orthorhombic PbSi₃CGe₃ in Amm2, +2.25% (010) biaxial strain by HSE12s -> density of states N(E) averaged over approximately EF ± 0.2 eV 0.222 states/eV per atom, elastic strain energy 6.573 meV/atom, half-trace of the in-plane stress tensor (compression negative) 2.450 GPa